Computed values

| formula | space group | case | functional | remark | relative energy E_rel vs. the P63mc (form 1) polymorph [meV per atom] |
|---|---|---|---|---|---|
| zinc sulphide (ZnS) | P6₃/mmc | - | PBE | doubtful: it includes the strain energy of another functional's geometry | 337.4 |
| 6H-silicon carbide | - | initial structure: P63mc, variant 2 | PBE+D3(BJ) | - | -0.06 |
| wurtzite mercury sulfide | - | initial structure: wurtzite | WC | doubtful: it includes the strain energy of another functional's geometry | 0.47 |